Computed values

Calculations on the reaction RuO4 → RuO3* + O* at a full inhibitor layer of 1,3-dimethylimidazol-2-ylidene (bound by IMe → C5H7N2* + ½ H2; 3.4 per nm²) on Cu(111) (clean surface) (surface cell area 1.48 nm², p = 10 Pa) with transition-state theory on r2SCAN+rVV10 (remark: not checked against measurements; the inhibitors move aside, over an unknown barrier; with estimated vibrations) yield an activation energy for reaction out of the adsorbed state from the Arrhenius equation at 250 °C of 0.91 eV, a log10 A (s⁻¹), reaction from the adsorbed state, 250 °C of 13.2, a log10(k/s⁻¹) from the adsorbed state at 250 °C of 4.4, a log10 of the rate constant of the reverse reaction in s⁻¹ at 250 °C of 6.0 and a log10 of the forward turnover frequency in s⁻¹ at 250 °C, neglecting the reverse reaction of 4.0. With transition-state theory on optB88-vdW//r2SCAN+rVV10, we obtain for the reaction Ru(tmm)(CO)3 → Ru(tmm)(CO)2* + CO* (Ru(tmm)(CO)3 = tricarbonyl(trimethylenemethane)ruthenium) at a full inhibitor layer of butanethiol (bound by BuSH → C4H9S* + ½ H2; 5.4 per nm²) on Pt(111) (clean surface) (surface cell area 1.67 nm², p = 10 Pa) (remark: not checked against measurements; from a constrained structure, not a true saddle; with estimated vibrations) an activation energy for reaction out of the adsorbed state from the Arrhenius equation at 250 °C of 3.41 eV, a log10(k/s⁻¹) from the adsorbed state at 250 °C of -21.1 and a log10 of the reaction probability per surface collision at 250 °C of -34.5.